Simulation summary

Al1 H1 O2, 2D sheet, uniaxially strained in-plane by +1.2%, normal to a shortest lattice vector by GGA-PBEsol => direction-averaged hole mass mh (harmonic mean) 0.746 m_0, E(ε) − E(0) 0.847 meV/atom, uniaxial stress (tension positive) 1.852 N/m
chromium molybdenum oxide (CrMoO₆) (P2₁/m) by GGA-PBE => direction-averaged hole mass mh (harmonic mean) 2.001 m_0
ZnCdGa4Se8 (C2) by GGA-PBEsol => direction-averaged hole mass mh (harmonic mean) 0.274 m_0
As3 La1 O9 (C222₁), in the LaP₃O₉ lattice by r²SCAN (remark: doubtful) => direction-averaged hole mass mh (harmonic mean) 2.920 m_0
hafnium molybdenum oxide (HfMoO₅) (Pm), [100] axis strained uniaxially by -3% by GGA-PBE => direction-averaged hole mass mh (harmonic mean) 2.163 m_0, E(ε) − E(0) 5.400 meV/atom, σ (uniaxial, tension positive) -4.073 GPa
indium gallium aluminum phosphide (In₂GaAlP₄) (R3m) by GGA-PBEsol => direction-averaged hole mass mh (harmonic mean) 0.215 m_0
zirconium titanate (ZrTiO₄) (Cmmm), +1% (001) biaxial strain by vdW-DF-C09 => direction-averaged hole mass mh (harmonic mean) 2.060 m_0
Ge2 N4 Sn1 (R3m) by GGA-PBEsol (remark: doubtful) => direction-averaged hole mass mh (harmonic mean) 1.152 m_0
Li4MgCdO4 (C2/m) by GGA-PBEsol (remark: doubtful) => direction-averaged hole mass mh (harmonic mean) 1.125 m_0
zinc tin oxide (ZnSnO₂) (P4mm), under an applied pressure of 3 GPa by rev-vdW-DF2 (remark: doubtful) => direction-averaged hole mass mh (harmonic mean) 0.703 m_0
β-tetraphosphorus pentasulfide, sheared by +5.4% between the [100] and [010] axes by PBEsol+D3(BJ) (remark: doubtful) => direction-averaged hole mass mh (harmonic mean) 1.995 m_0
zirconium tin sulfide (ZrSn₃S₈) (R-3m) by GGA-PBE => direction-averaged hole mass mh (harmonic mean) 0.986 m_0, VRH shear modulus G 22.56 GPa, VRH Young's modulus 56.10 GPa, C11 71.41 GPa, C12 21.01 GPa
Bi1 Sb1 Se2 Te1 (R3m) by GGA-PBEsol => direction-averaged hole mass mh (harmonic mean) 0.121 m_0
Ge2 S1 Se1 (R-3m) by optB88-vdW (remark: doubtful: the gap is so narrow that the bands may be inverted) => direction-averaged hole mass mh (harmonic mean) 0.057 m_0
gallium aluminum nitride (GaAl₆N₇) (R3m), under an applied pressure of 10 GPa by PBE+D3 => direction-averaged hole mass mh (harmonic mean) 0.761 m_0
magnesium zinc titanium oxide (MgZnTi₂O₆) (Cm) by r²SCAN => direction-averaged hole mass mh (harmonic mean) 1.394 m_0
tin zinc oxide (SnZn₂O₃) (P6₃mc) by GGA-PBE => direction-averaged hole mass mh (harmonic mean) 1.757 m_0
cadmium zinc telluride (CdZnTe₂) (P3m1), under an applied pressure of 6 GPa by r2SCAN+SOC => direction-averaged hole mass mh (harmonic mean) 0.239 m_0
Cl2 I1 K3 (P-6m2), under an applied pressure of 8 GPa by GGA-PBEsol => direction-averaged hole mass mh (harmonic mean) 0.690 m_0
As1 Ga6 N5 (P31m) by GGA-PBE => direction-averaged hole mass mh (harmonic mean) 0.303 m_0
LiF (Fm-3m), at 20 GPa by DFT-LDA (remark: doubtful) => direction-averaged hole mass mh (harmonic mean) 2.132 m_0
Al2 As1 P1 (P3m1) by GLLB-SC => direction-averaged hole mass mh (harmonic mean) 0.410 m_0
Ge1 Se2 Sn1 (Pmn2₁), +1.6% (010) biaxial strain by WC => direction-averaged hole mass mh (harmonic mean) 0.254 m_0
AlCl3 (C2/m), at 4 GPa by PBE+D3 => direction-averaged hole mass mh (harmonic mean) 1.296 m_0